First-principles data

Experiment gives MoTe2 (P63/mmc) a = 3.519, c = 13.964 Å (2H, slightly Te-deficient, MoTe2-x with x 0.01-0.1) and a density of 7.8 g/cm³ (2H (α)). We ran rev-vdW-DF2 on 2H-MoTe2 (space group P63/mmc) and found that its unit cell dimension a is 3.534 Å, its unit-cell edge length c is 14.06 Å, its mass per unit volume is 7.666 g cm⁻³, its average nearest-neighbor distance is 2.731 Å and its mean interlayer d-spacing is 7.032 Å.

We ran PBEsol on GaAl3PSbAs2 (space group Pm) and found that its V/N is 24 Å³/atom.